Simulation summary

HfZrPtS6, neutral Hf vacancy in a sheet, 36-atom cell; r2SCAN+rVV10; conduction band minimum below the vacuum level 6.62 eV
SnGeO4 (Pmn21), (100) facet, d_slab = 4.6 Å; PBEsol+D3(BJ); conduction band minimum below the vacuum level 6.65 eV